GeAsSe [Pnna], P on Se's site, in the growth that favours it most by r2SCAN+rVV10 with HSE06 band edges => energy of formation for net charge +1 with the electron chemical potential at the VBM 0.48 eV, energy of formation for net charge 0 with the electron chemical potential at the VBM 1.06 eV, energy of formation for net charge -1 with the electron chemical potential at the VBM 2.12 eV